Simulation summary

Pb₂FeTaO₆ (space group #123) was studied in DFT-PBE, where its net magnetization equals 0.41 μB per atom.
YGa₃O₆ (space group #146) was studied in DFT-PBE, where its cell volume per atom equals 11.1 Å^3/atom.